First-principles data

compound, case, theory, remark, result
dissociation of adsorbed Ti(C2H5)F3 into Ti(C2H4)F3* and H* on Al-terminated Al3Ti(110), -, harmonic transition-state theory on r2SCAN+rVV10//rev-vdW-DF2, "the same calculation in rev-vdW-DF2 missed its lab check on barriers; the barrier may be too low, as DFT didn't follow the whole path", "log10 of the forward rate constant in s⁻¹ at 200 °C 6.0; log10 of the forward rate constant in s⁻¹ at 300 °C 7.2; log10 of the forward rate constant in s⁻¹ at 400 °C 8.1; log10(k_rev/s⁻¹) at 300 °C, per site at unit coverages 10.6"
CH3C(O)CHCCH2* → CH3C(O)CHCCH* + H* on Mo(321), -, harmonic transition-state theory on RPBE//rev-vdW-DF2, -, "log10 of the forward rate constant in s⁻¹ at 200 °C 11.2; log10 of the forward rate constant in s⁻¹ at 300 °C 11.6; log10 of the forward rate constant in s⁻¹ at 400 °C 11.9; log10(k_rev/s⁻¹) at 300 °C, per site at unit coverages -0.2; log10 of the reaction probability per gas-surface collision at 300 °C 0.0"
surface reaction Ti(C2H5)(CH3)Cl2(a) → Ti(CH3)Cl2(a) + C2H5(a) over Al-terminated TiAl(110) (γ phase), -, harmonic transition-state theory on optB88-vdW//rev-vdW-DF2, the same calculation in rev-vdW-DF2 missed its lab check on barriers, "log10 of the forward rate constant in s⁻¹ at 200 °C 6.5; log10 of the forward rate constant in s⁻¹ at 300 °C 7.8; log10 of the forward rate constant in s⁻¹ at 400 °C 8.7; log10(k_rev/s⁻¹) at 300 °C, per site at unit coverages 9.0"
dissociation of adsorbed SiFI3 into SiFI2* and I* on Si-terminated C54 TiSi2(111), -, harmonic transition-state theory on r2SCAN+rVV10//rev-vdW-DF2, the same calculation in rev-vdW-DF2 missed its lab check on barriers, "log10 of the forward rate constant in s⁻¹ at 200 °C 10.4; log10 of the forward rate constant in s⁻¹ at 300 °C 10.8; log10 of the forward rate constant in s⁻¹ at 400 °C 11.1; log10(k_rev/s⁻¹) at 300 °C, per site at unit coverages 0.6; log10 of the reaction probability per gas-surface collision at 300 °C -1.4"
dissociation of adsorbed cyclo[CH(SiCl2)CHCHCHCH] into adsorbed Cp and SiCl2 on the Si-terminated TiSi(210) surface (lattice parameters b < c < a), -, harmonic transition-state theory on RPBE//rev-vdW-DF2, the saddle has no imaginary mode on a rigid slab; the saddle is mainly another motion than the bond's breaking, "log10 of the forward rate constant in s⁻¹ at 200 °C 7.2; log10 of the forward rate constant in s⁻¹ at 300 °C 8.0; log10 of the forward rate constant in s⁻¹ at 400 °C 8.5; log10(k_rev/s⁻¹) at 300 °C, per site at unit coverages 6.0"
CH2CCH2* → CH2C* + CH2* reaction on nickel-terminated δ-Ni2Si(100) (axes b < a < c), -, harmonic transition-state theory on optB88-vdW//rev-vdW-DF2, the same calculation in rev-vdW-DF2 missed its lab check on barriers, "log10 of the forward rate constant in s⁻¹ at 200 °C 2.6; log10 of the forward rate constant in s⁻¹ at 300 °C 4.3; log10 of the forward rate constant in s⁻¹ at 400 °C 5.5; log10(k_rev/s⁻¹) at 300 °C, per site at unit coverages 7.5; log10 of the reaction probability per gas-surface collision at 300 °C -0.1"
surface reaction Ru(CH2CHCHCH2)* + O* ⟶ Ru(CH2CHCHCH)* + OH* on the Ru(10-15) slab, -, harmonic transition-state theory on rev-vdW-DF2, this method missed its lab check on barriers, "log10 of the forward rate constant in site⁻¹ s⁻¹ at 200 °C and unit coverages -5.5; log10 of the forward rate constant in site⁻¹ s⁻¹ at 300 °C and unit coverages -2.2; log10 of the forward rate constant in site⁻¹ s⁻¹ at 400 °C and unit coverages 0.1; log10(k_rev/s⁻¹) at 300 °C, per site at unit coverages -1.2"
CH3N(CH2)CH2C(CH2)O* → CH2N(CH2)CH2C(CH2)O* + H* on Cu(111), -, harmonic transition-state theory on RPBE//rev-vdW-DF2, -, "log10 of the forward rate constant in s⁻¹ at 200 °C 7.0; log10 of the forward rate constant in s⁻¹ at 300 °C 8.2; log10 of the forward rate constant in s⁻¹ at 400 °C 9.1; log10(k_rev/s⁻¹) at 300 °C, per site at unit coverages 11.2"
dissociation of adsorbed (CH3)3CNH into (CH3)3CN* and H* on Si-terminated Mo3Si(110), -, harmonic transition-state theory on rev-vdW-DF2, this method missed its lab check on barriers, "log10 of the forward rate constant in s⁻¹ at 200 °C 2.4; log10 of the forward rate constant in s⁻¹ at 300 °C 4.3; log10 of the forward rate constant in s⁻¹ at 400 °C 5.6; log10(k_rev/s⁻¹) at 300 °C, per site at unit coverages 5.0"
step in which adsorbed Al(C2H5)2 and adsorbed RhCl(CO)2 react to give adsorbed Al(C2H5)2Cl and adsorbed Rh(CO)2 on Al/Rh-terminated RhAl(110), -, harmonic transition-state theory on RPBE//rev-vdW-DF2, -, "log10 of the forward rate constant in site⁻¹ s⁻¹ at 200 °C and unit coverages 13.0; log10 of the forward rate constant in site⁻¹ s⁻¹ at 300 °C and unit coverages 13.1; log10 of the forward rate constant in site⁻¹ s⁻¹ at 400 °C and unit coverages 13.1; log10(k_rev/s⁻¹) at 300 °C, per site at unit coverages 6.0"
reaction CCHCHCHC* → CHCHCHC* + C* on Ni/Si-terminated NiSi(010) (axes b < a < c), -, harmonic transition-state theory on rev-vdW-DF2, this method missed its lab check on barriers; the surface itself rearranges, "log10 of the forward rate constant in s⁻¹ at 200 °C -2.7; log10 of the forward rate constant in s⁻¹ at 300 °C 0.1; log10 of the forward rate constant in s⁻¹ at 400 °C 2.1; log10(k_rev/s⁻¹) at 300 °C, per site at unit coverages -2.6"
Al(CH3)3* fragmentation step giving Al(CH3)2* + CH3* on a CoAl(110) slab with an Al/Co mixed termination, -, harmonic transition-state theory on optB88-vdW//rev-vdW-DF2, the same calculation in rev-vdW-DF2 missed its lab check on barriers; it probably has a faster way to split; DFT didn't follow the whole path, "log10 of the forward rate constant in s⁻¹ at 200 °C 11.6; log10 of the forward rate constant in s⁻¹ at 300 °C 11.7; log10 of the forward rate constant in s⁻¹ at 400 °C 11.8; log10(k_rev/s⁻¹) at 300 °C, per site at unit coverages 4.9; log10 of the reaction probability per gas-surface collision at 300 °C 0.0"
reaction Rh(acac)3* → Rh(CH3C(O)CHC(CH2)O)(acac)2* + H* on Rh(111) precovered with 15.9 Si per nm², "1.57 nm² cell, acac: acetylacetonate", harmonic transition-state theory on rev-vdW-DF2, this method missed its lab check on clean surfaces' barriers, "log10 of the forward rate constant in s⁻¹ at 200 °C -4.1; log10 of the forward rate constant in s⁻¹ at 300 °C -1.4; log10 of the forward rate constant in s⁻¹ at 400 °C 0.5; log10(k_rev/s⁻¹) at 300 °C, per site at unit coverages -11.3; log10 of the reaction probability per gas-surface collision at 300 °C -15.0"
dissociation of adsorbed N(CH3)2 into CH3NCH2* and H* on Al-terminated Al3Ta(110), -, harmonic transition-state theory on RPBE//rev-vdW-DF2, -, "log10 of the forward rate constant in s⁻¹ at 200 °C 0.6; log10 of the forward rate constant in s⁻¹ at 300 °C 2.9; log10 of the forward rate constant in s⁻¹ at 400 °C 4.5; log10(k_rev/s⁻¹) at 300 °C, per site at unit coverages 12.2"
SiBr2I2* → SiBrI2* + Br* on the Si-terminated tetragonal MoSi2(112) surface, -, harmonic transition-state theory on r2SCAN+rVV10//rev-vdW-DF2, "the same calculation in rev-vdW-DF2 missed its lab check on barriers; an adsorbate has partly split; the barrier may be far too high, as the path may not begin at the reactant's lowest pose; the saddle is mainly another motion than the bond's breaking", log10 of the forward rate constant in s⁻¹ at 200 °C -2.8; log10 of the forward rate constant in s⁻¹ at 300 °C -0.2; log10 of the forward rate constant in s⁻¹ at 400 °C 1.7
the reaction CH2CCH* → CH2C* + CH* on Al/Sc-terminated Al3Sc(111), -, harmonic transition-state theory on optB88-vdW//rev-vdW-DF2, the same calculation in rev-vdW-DF2 missed its lab check on barriers, "log10 of the forward rate constant in s⁻¹ at 200 °C 4.4; log10 of the forward rate constant in s⁻¹ at 300 °C 6.0; log10 of the forward rate constant in s⁻¹ at 400 °C 7.1; log10(k_rev/s⁻¹) at 300 °C, per site at unit coverages 6.4"
the reaction SiCl3I* → SiCl3* + I* on Si-terminated PtSi(011) (axes b < a < c), -, harmonic transition-state theory on RPBE//rev-vdW-DF2, "the reactant is unbound in this method, so this means little", log10 of the forward rate constant in s⁻¹ at 200 °C 7.4; log10 of the forward rate constant in s⁻¹ at 300 °C 8.3; log10 of the forward rate constant in s⁻¹ at 400 °C 8.9
reaction Al(CH3CH(CH2)CH3)(dmap)* → Al(dmap)* + CH3CH(CH2)CH3* on Al/Ni-terminated NiAl(110), dmap: 1-dimethylamino-2-propoxide, harmonic transition-state theory on rev-vdW-DF2, this method missed its lab check on barriers, "log10 of the forward rate constant in s⁻¹ at 200 °C 1.3; log10 of the forward rate constant in s⁻¹ at 300 °C 3.3; log10 of the forward rate constant in s⁻¹ at 400 °C 4.7; log10(k_rev/s⁻¹) at 300 °C, per site at unit coverages 9.6"
surface reaction CH3NC(CH3)O* + O* ⟶ CH3C(O)NCH2* + OH* on the Ir(111) slab, -, harmonic transition-state theory on r2SCAN+rVV10//rev-vdW-DF2, the same calculation in rev-vdW-DF2 missed its lab check on barriers, "log10 of the forward rate constant in site⁻¹ s⁻¹ at 200 °C and unit coverages -3.1; log10 of the forward rate constant in site⁻¹ s⁻¹ at 300 °C and unit coverages -0.4; log10 of the forward rate constant in site⁻¹ s⁻¹ at 400 °C and unit coverages 1.5; log10(k_rev/s⁻¹) at 300 °C, per site at unit coverages 1.0"
fragmentation Ta(HBr)(NH)Br2(a) → Ta(NH)Br2(a) + HBr(a) on (10-11)-oriented ε-TaN with nitrogen termination, -, harmonic transition-state theory on r2SCAN+rVV10//rev-vdW-DF2, the same calculation in rev-vdW-DF2 missed its lab check on barriers, "log10 of the forward rate constant in s⁻¹ at 200 °C 7.6; log10 of the forward rate constant in s⁻¹ at 300 °C 8.5; log10 of the forward rate constant in s⁻¹ at 400 °C 9.1; log10(k_rev/s⁻¹) at 300 °C, per site at unit coverages 3.1"
dissociation of adsorbed SiH3I into SiH3* and I* on Si-terminated NiSi2(111), -, harmonic transition-state theory on r2SCAN+rVV10//rev-vdW-DF2, the same calculation in rev-vdW-DF2 missed its lab check on barriers, "log10 of the forward rate constant in s⁻¹ at 200 °C 8.4; log10 of the forward rate constant in s⁻¹ at 300 °C 9.0; log10 of the forward rate constant in s⁻¹ at 400 °C 9.4; log10(k_rev/s⁻¹) at 300 °C, per site at unit coverages -1.3; log10 of the reaction probability per gas-surface collision at 300 °C -3.6"
dissociation of adsorbed SiF3I into SiF3* and I* on Si-terminated CoSi2(111), -, harmonic transition-state theory on r2SCAN+rVV10//rev-vdW-DF2, the same calculation in rev-vdW-DF2 missed its lab check on barriers, "log10 of the forward rate constant in s⁻¹ at 200 °C 8.8; log10 of the forward rate constant in s⁻¹ at 300 °C 9.5; log10 of the forward rate constant in s⁻¹ at 400 °C 9.9; log10(k_rev/s⁻¹) at 300 °C, per site at unit coverages -4.4; log10 of the reaction probability per gas-surface collision at 300 °C -4.0"
surface reaction WF2* + H* ⟶ WF* + HF* on the W(110) slab, -, harmonic transition-state theory on optB88-vdW//rev-vdW-DF2, "the same calculation in rev-vdW-DF2 missed its lab check on barriers; only an estimate, as no saddle converged", "log10 of the forward rate constant in site⁻¹ s⁻¹ at 200 °C and unit coverages -7.2; log10 of the forward rate constant in site⁻¹ s⁻¹ at 300 °C and unit coverages -3.5; log10 of the forward rate constant in site⁻¹ s⁻¹ at 400 °C and unit coverages -0.9; log10(k_rev/s⁻¹) at 300 °C, per site at unit coverages 11.2"
the reaction Ti(NH3)Br2* → Ti(HBr)(NH2)Br* on N/Ti-terminated TiN(100), -, harmonic transition-state theory on optB88-vdW//rev-vdW-DF2, the same calculation in rev-vdW-DF2 missed its lab check on barriers, "log10 of the forward rate constant in s⁻¹ at 200 °C -3.2; log10 of the forward rate constant in s⁻¹ at 300 °C -0.3; log10 of the forward rate constant in s⁻¹ at 400 °C 1.7; log10 kb(300 °C) in s⁻¹, backward reaction 10.5"